monoclinic HfO2 (P21/c), W on Hf's site next to a vacancy of Hf, in its lowest form at each charge
functional: r2SCAN
remark: the supercell may bias an open shell's anisotropy; not checked against measurements
sensitivity of the defect formation energy to biaxial tensile strain in the (001) plane, charge state -3, electron chemical potential at the VBM: -139 meV/%
∂E_form/∂ε for [100] uniaxial loading with free lateral relaxation, tensile strain positive, charge -3, Fermi energy at the VBM: -141 meV/%

an isolated pair of neutral Na and Si atoms, lowest electronic state found, head-on collision, by centre-of-mass energy
functional: scalar-relativistic PBE0
remark: not checked against measurements
distance of closest approach at 1000 eV: 0.3533 angstrom
distance of closest approach at 3000 eV: 0.2172 angstrom

the aqueous conversion of [AlF2(OH)(H2O)3] (octahedral, singlet) to [AlF2(OH)(H2O)] (tetrahedral, singlet), balanced by liquid water
functional: LC-ωPBE-D3(BJ)/SMD//B3LYP-D4 with no outer waters
remark: not checked against measurements
standard Gibbs energy change at 25 °C: -13.3 kJ mol⁻¹

gas-phase dissociative electron attachment e⁻ + TaMeCl2 → TaMeCl⁻ + Cl
functional: PBE0-D3(BJ)//ωB97X-D3(BJ)
remark: not checked against measurements; a ground state's spin is unsure
thermodynamic threshold energy at 0 K: 4.09 eV